| compound | system | theory | remark | result |
|---|---|---|---|---|
| V,N-codoped polar orthorhombic HfO2 (Pca2₁) with V on 6.25% of cation sites and N on 3.12% of anion sites | σ = 0, single SQS configuration, Hf30V2O62N2 | r2SCAN | not checked against measurements | isotropic aggregate bulk modulus, (K_V + K_R)/2 190 GPa; shear modulus (Voigt–Reuss–Hill average) 105 GPa |
| hydroxylated monoclinic ZrO2(-111) with 4.5 bridging OH nm⁻² | MoO2Cl2 adsorbed on a full inhibitor layer of ethanol (bound by EtOH + OH* → C2H5O* + H2O; 4.5 per nm²), in-plane cell area 1.33 nm² | transition-state theory on HSE06-D3(BJ)//r2SCAN+rVV10 | not checked against measurements; with estimated vibrations | molecular desorption activation energy from the local Arrhenius slope at 400 °C 2.01 eV; lg(k_des/s⁻¹), molecular desorption, T = 250 °C -0.7; lg(k_des/s⁻¹), molecular desorption, T = 400 °C 3.6; lg(k_des/s⁻¹), molecular desorption, T = 550 °C 6.3 |
| In-Ga-Zn oxide (amorphous, 1:2:1 metal atomic ratio) | O atom (bonded to 2 In and 1 Ga; 3.58 Å from the defect) at an O vacancy holding one H (charge -1; as H on metal; the missing O was bonded to 1 In and 2 Ga; nearest metals In at 1.6 Å, Ga at 1.7 Å, Ga at 2.0 Å, Zn at 3.4 Å and In at 3.8 Å) | r2SCAN | not checked against measurements; a learned potential made the glass; metals trap two of the electrons, and in HSE06 such forms are almost never as stable as charge +1; without the cell's charged background, about 0.2 eV higher per unit of positive charge; with the core hole its sign may differ | O 1s binding energy shift in the initial-state approximation, relative to the O mean in the pristine film -0.47 eV; initial-state ΔBE(O 1s) vs. the same atom without the defect -0.18 eV |
| reaction Al(CH3CH(CH2)CH3)3Cl* + Ni(tmeda)Cl* → Ni(CH3CH(CH2)CH3)(tmeda)Cl* + Al(CH3CH(CH2)CH3)2Cl* on Al/Ni-terminated NiAl(110) | tmeda: tetramethylethylenediamine | r2SCAN+rVV10//rev-vdW-DF2 | the same calculation in rev-vdW-DF2 missed its lab check; only an estimate, as no saddle converged; further bonds break past the saddle | transition-state energy relative to the separately adsorbed reactants 2.21 eV |
| the gas-phase dissociative electron attachment e⁻ + CH2=CF → CF + CH2⁻ | parent molecule: 1-fluorovinyl radical | B2GP-PLYP-D3(BJ)//ωB97X-D3(BJ) | not checked against measurements | thermochemical threshold at 0 K 4.75 eV |
| amorphous As2Se3 | reaction As-Se + H2O → As-OH + H-Se of one molecule with one As-Se bond, at one 2.4 Å bond picked as typical, with the attacked As bonded to 3 Se, and the leaving Se to 1 Se and 1 As at an angle of 97° to the bond | transition-state theory on r2SCAN+rVV10 | not checked against measurements; a learned potential made the glass; no tunnelling or back reaction | common logarithm of the preexponential factor A in s⁻¹ (T = 900 °C, zero-point contribution included) 12.3 |
| the sixth intermediate in the aqueous cleavage of the Si-N bond of Si(NH2)2F-NHSiH3 (a cluster model of silicon nitride) by HF | 6 further explicit waters, etchant at 1 mol/L, associative path; at this point: adduct | B3LYP-D4/C-PCM | - | silicon–nitrogen separation along the bond to the leaving group 2.002 Å; silicon–oxygen distance in the new bond 1.727 Å; entering group–reaction centre–leaving group bond angle 91 deg |
| oxygen vacancy (V_O) close to the interface between amorphous SiO2 and amorphous InGaZnO4 (model 2) | 6.6 Å from interface 1 in a-InGaZnO4, coordinated by 3 Ga and 1 In | HSE06 | one site in one model; the glass itself may hold the carrier; a nearby site is lower; a lower state of another sort isn't counted; a lower structure may be missing; this method missed its lab check; includes rebonding | mass-weighted distortion ΔQ (+2/0) 15.6 amu^½ Å |
| the aqueous equilibrium [Sr(H2O)9]²⁺ + C3H2O4²⁻ ⇌ [Sr(C3H2O4)(H2O)6] + 3 H2O | ligand, in any protonation state: malonate | r2SCAN-D4/SMD//B3LYP-D4 with no outer waters | the same calculation in ωB97M-V/SMD missed its lab check; the method's mean absolute error on like measurements is 8.8 log units | common logarithm of the equilibrium binding constant at 25 °C 6.9 |
| (EtCp)Ir(CHD)/O3 thermal ALD process for Ir on Ir(111) | doses: 10 Pa for 2 s then 100 Pa for 10 s, with 5 s purges, chd: 1,3-cyclohexadiene | a mean-field microkinetic model on optB88-vdW//rev-vdW-DF2 (worse than guessing on published processes) | this model missed its lab check; the model has no sink for the precursor's carbon, so any that stays limits growth; no sign that the precursor is stable; saturation is unsure, as dense layers rebuild the surface; near this end, the outcome rests on a by-product's vapour pressure, which is very unsure | upper edge of the ALD window within the scanned range of 50 to 400 °C 375 °C |
| gas-phase dissociative ionization e⁻ + Hf(OEt)4 → Hf(OEt)3 + OEt⁺ (rearranged) + 2 e⁻ | - | B2GP-PLYP-D3(BJ)//ωB97X-D3(BJ) | not checked against measurements | thermochemical threshold at 0 K 11.45 eV |
| amorphous HfO2 surface with 6.7 F atoms per nm² | reaction F* + SiMe3(NMe2) → NMe2* + SiMe3F (SiMe3(NMe2) = (dimethylamino)trimethylsilane), in-plane cell area 1.19 nm² | ωB97M-V//r2SCAN+rVV10 | not checked against measurements; one patch of a glass that a learned potential made; the slab has a lower form | E(adsorbed products) − E(separated reactants) -0.52 eV; ΔE, separated reactants → separated products 0.00 eV; energy required to desorb the gaseous product 0.52 eV |